Formula, Space group, Case, Functional, Remark, Smallest-magnitude principal value of the ³¹P hyperfine tensor [MHz], Intermediate-magnitude principal value of the ³¹P hyperfine tensor [MHz], ³¹P A-tensor principal component of greatest magnitude [MHz]
zinc-blende gallium phosphide, "F-43m, no. 216", "Mg-vacancy pair (Mg_Ga–Vac_P), charge +1, spin 1/2, about C3v symmetry, nucleus: P with 3 Ga at 2.32 to 2.35 Å and 1 Mg at 2.46 Å, 4.65 Å from the atom with the most spin, mean of 3 alike", hybrid DFT (HSE06), this charge is never the stable one; the isotropic part lacks core polarization, 0.18, 0.48, 12.7